First-principles data

[PBEsol] cubic ScHfIrPd(110) [F-43m], slab thickness = 4.6 Å: work function = 3.74 eV
[r²SCAN] cubic BaNiSb(001) [P213], slab thickness = 6.8 Å: ⟨d_NN⟩ = 2.592 angstrom, slab thickness between the outermost nuclei = 5.081 angstrom, minimum nearest-neighbour distance = 2.399 angstrom
[r²SCAN] Au7Ag6 [R-3m], Cd substituting for Ag (16-fold site), 1 in 24: ΔE_sub = -0.34 eV
[PET-MAD-S 1.6 (machine-learned potential)] hexagonal AuCu6In [P-6m2], v_Cu^× defect (site 2 of 2), 24-site supercell, all Δμ = 0 relative to the elemental phases: formation energy E_f = 0.65 eV
[DD-RSH-CAM] rhombohedral Rb5AgSb2 [R-3m], Rb_Ag^× defect, 32-atom simulation cell: calculated highest occupied to lowest unoccupied eigenvalue gap = 1.110 eV
[PET-OMat-S (machine-learned potential)] monoclinic NiPt3Si4 [Pm]: ΔH_f = -0.61 eV atom⁻¹
[PBEsol] hexagonal MoPt5(10-10) [P-62m], slab thickness = 4.1 Å: work function = 5.52 eV
[LDA] cubic NpN(001) [Fm-3m], slab thickness = 19.2 Å: work function = 2.84 eV
[r²SCAN+D3(BJ)] trigonal GaTeSiAs [P3m1]: ΔH_f = -0.17 eV atom⁻¹
[r²SCAN] monoclinic Sr2Au2Al [C2/m], v_Al^× defect, 30-atom simulation cell: average nearest-neighbor outward relaxation at the defect site = 0.209 angstrom, maximum displacement of a host atom from its unrelaxed position = 0.344 angstrom
[PBEsol+DMFT] Co7Ga3 [C2/m]: largest persistent d-electron local moment in the paramagnet = 1.464 μ_B, instantaneous d-shell moment (maximum over sites) = 1.809 μ_B, quasiparticle mass renormalization = 3.609
[HSE06] tetragonal ordered CdS0.4Se0.6 [I-4m2], Cd_i^× defect, 30-atom simulation cell: calculated largest E_g near the Fermi energy = 0.700 eV, calculated highest occupied to lowest unoccupied eigenvalue gap = 0.000 eV
[HSE06] Ba2Au3Cu [Fmmm], neutral Ba vacancy (next to 10 Au and 2 Cu), 36-atom cell, from the pure elements (remark: doubtful: it includes the strain energy of another functional's geometry): formation energy E_f = 2.92 eV
[r²SCAN] tetragonal Ta2MoSi2(100) [P4/mbm], slab thickness = 13.1 Å: D(E) averaged from about 0.2 eV below to about 0.2 eV above E_F = 0.427 states/eV per atom
[r²SCAN+D4] monoclinic Al3BNP3(010) [Cm], slab thickness = 5.2 Å: electron affinity (EA) = 4.91 eV
[HSE12] IrCuAl6 [P4/mmm], Mn substituting for Cu, 1 in 4: D(E) averaged from about 0.4 eV below to about 0.4 eV above E_F = 0.309 states/eV per atom, spin polarisation of the electronic states near the Fermi level = 3.96 %, max. atomic spin moment m_s = 4.109 μ_B
[HSE06] rhombohedral SrCa2Zn2Ga2(11-20) [R-3m], slab thickness = 11.2 Å: calculated E_g = 0.00 eV
[OFR2] Fe11Si5 [Pm-3m], Ge substituting for Si (site 2 of 3), 1 in 10 (remark: doubtful: the average over energy may be far from the value at the Fermi level itself, and can even change the other way): spin polarisation of the electronic states near the Fermi level = 41.95 %
[r²SCAN] monoclinic SrScCuTe3(010) [P21/m], slab thickness = 6.3 Å: IP = 4.46 eV
[LDA] tetragonal ZrGeO4 [I41/a], P_Ge defect, 1 of 10 replaced: total magnetization of the cell = 0.999 μ_B, max. atomic spin moment m_s = 0.470 μ_B
[HSEsol] trigonal CsCaSbBr6 [P312], As_Sb defect, As doping level: 16.7%: calculated largest E_g near the Fermi energy = 3.795 eV, calculated highest occupied to lowest unoccupied eigenvalue gap = 3.795 eV
[HSE12s] tetragonal MnIrPt2 [P4/mmm]: D(E) averaged from about 0.4 eV below to about 0.4 eV above E_F = 0.543 states/eV per atom, max. atomic spin moment m_s = 4.454 μ_B
[HSE06] NaAlSe2 [I-42d], neutral Al-on-Na antisite, 32-atom cell: average nearest-neighbor outward relaxation at the defect site = 0.046 angstrom, maximum displacement of a host atom from its unrelaxed position = 0.054 angstrom
[SG4] monoclinic HfTiPd4O12 [C2/m]: m_e* = 0.70 m_e